{"formula": "K3IO5", "sg": "P4/nmm, tetragonal", "xc": "r2SCAN meta-GGA", "r2SCAN gap without the coupling [eV]": 2.03}
{"formula": "CsGaSb2", "sg": "C2/c, monoclinic", "xc": "r2SCAN meta-GGA", "r2SCAN gap without the coupling [eV]": 0.41}